Calculated properties

With DD-RSH-CAM, we obtain for an arsenic interstitial in sinoite (disilicon dinitride oxide) a minimum As–N interatomic distance in charge state +3 of 2.04 Å, a minimum As–O interatomic distance in charge state +2 of 2.02 Å, a minimum As–N interatomic distance in charge state +1 of 2.15 Å, a minimum As–O interatomic distance in charge state 0 of 2.06 Å, a minimum As–O interatomic distance in charge state -1 of 2.12 Å and a minimum As–Si interatomic distance in charge state -3 of 2.21 Å.
Calculations on an arsenic interstitial in indium nitride with DD-RSH-CAM yield a minimum As–N interatomic distance in charge state +3 of 1.87 Å.